Simulation summary

Crystal	Space group	Case	Theory	Remark	Result
Au2 Pd5 Ti1	P4/mmm, no. 123	-	r2SCAN meta-GGA	-	density 13.05 g/cm³; energy relative to the most stable decomposition products 1 meV atom⁻¹; E_coh 4.41 eV per atom; DOS at E_F 0.56 per eV per atom
MgSnP2	I-42d	wavelength: 470, thickness: 500, diameter: 20, bias: 1.2, gap: HSE06, bands: semilocal, shift: -0.47	HSE06, with r2SCAN's spin-orbit correction and a shift set by hand	with an input set by hand	computed energy gap of the photodiode's absorbing layer 1.62 eV
Al1 O6 P1 Sn1	P312, no. 149	-	r2SCAN, of the electrons alone, at long wavelengths	-	RI 1.923; n_max − n_min 0.008
Al1 As4 Li1 Si2	I-4, no. 82	-	r2SCAN meta-GGA	-	density 3.75 g/cm³; energy relative to the most stable decomposition products 17 meV atom⁻¹; E_coh 3.61 eV per atom